Calculations on a Mg-on-Al substitution in Al3Ni2 (P-3m1) (lowest-energy inequivalent site) with RPBE on r2SCAN geometries (remark: not checked against measurements) yield a solution energy (against bulk Mg and bulk Al) of 1.00 eV.
Calculations on a single Ag interstitial in silicon-rich amorphous SiN:H with 13% H content (net charge 0, mean of per-cell minimum-energy sites) with r2SCAN (remark: not checked against measurements; the glass is a bond-switching model; the guest binds to a flaw of the glass in some cells) yield a solution energy (against bulk Ag) of 1.93 eV and a solution energy (against a free Ag atom) of -0.94 eV.
Calculations on an extra Rh atom in amorphous MgAl2O4 (charge +1, Fermi level at mid-gap, mean over cells' lowest sites) with PBEsol on r2SCAN geometries (remark: not checked against measurements; a learned potential made the glass) yield a solution energy (against bulk Rh) of 3.62 eV and a solution energy (against a free Rh atom) of -3.05 eV.
Calculations on one NH3 molecule in a-GeO2 (site of lowest insertion energy in one supercell, nearest atom of the unperturbed glass 2.45 Å from its center, tightest contact H–O 1.96 Å) with rev-vdW-DF2 on r2SCAN+rVV10 geometries (remark: not checked against measurements; a learned potential made the glass) yield a solution energy (from the free gas, negative if bound) of -1.27 eV.
With r2SCAN, we obtain for a Mg-on-Ti substitution in titanium disilicide (TiSi2) (Cmcm) (remark: not checked against measurements) a solution energy (against bulk Mg and bulk Ti) of 3.01 eV.
Calculations on interstitial O in MoSi2 (I4/mmm) (most stable site, O next to 2 Si and 2 Mo, O taken from O2 gas) with PBEsol on rescaled r2SCAN geometries (remark: not checked against measurements) yield a solution energy (without zero-point energy) of 0.92 eV and a solution energy (with zero-point energy from r2SCAN) of 0.97 eV.
With optB86b-vdW on r2SCAN geometries, we obtain for a vanadium-on-Ta substitution in N5Ta4 (I4/m) (remark: not checked against measurements) a solution energy (against bulk V and bulk Ta) of 0.32 eV.
With r2SCAN+rVV10 on r2SCAN geometries, we obtain for amorphous ZnSnO3 with one added Rh atom (defect charge -1, E_F at mid-gap, mean over cells (lowest-energy site in each)) (remark: not checked against measurements; a learned potential made the glass; charge or spin leaves the guest in some cells) a solution energy (against bulk Rh) of 2.44 eV and a solution energy (against a free Rh atom) of -3.35 eV.
Calculations on amorphous Zr41Si11N48 with one added Zr atom (atom relaxed after insertion at the largest voids, unweighted mean over sites) with r2SCAN (remark: not checked against measurements; a learned potential made the glass; the glass settled further at some sites) yield a solution energy (against bulk Zr) of -0.48 eV.
With r2SCAN, we obtain for a Sb-on-C substitution in tantalum hemicarbide (Ta2C) (P-3m1) (rich limits from the elemental reference phases or the onset of spontaneous vacancy formation, neglecting secondary compound phases) (remark: not checked against measurements) a solution energy (Ta-rich, Sb from bulk Sb) of 6.96 eV and a solution energy (C-rich, Sb from bulk Sb) of 9.15 eV.
With r2SCAN, we obtain for the In interstitial in molybdenum mononitride (MoN) (Pnma) (remark: not checked against measurements; the perfect host can distort, which makes this less sure; it pushes an atom of Mo off its site) a solution energy (against bulk In) of 10.80 eV.
With HSE06 on r2SCAN geometries, we obtain for amorphous La2Hf2O7 with one added Al atom (defect charge +3, E_F at mid-gap, mean over cells (lowest-energy site in each)) (remark: not checked against measurements; a learned potential made the glass) a solution energy (against a free Al atom) of -7.36 eV.
With r2SCAN+rVV10 on r2SCAN geometries, we obtain for an extra Sn atom in amorphous Zr2Al2O7 (charge +2, Fermi level at mid-gap, mean over cells' lowest sites) (remark: not checked against measurements; a learned potential made the glass) a solution energy (against bulk Sn) of 0.71 eV and a solution energy (against a free Sn atom) of -2.68 eV.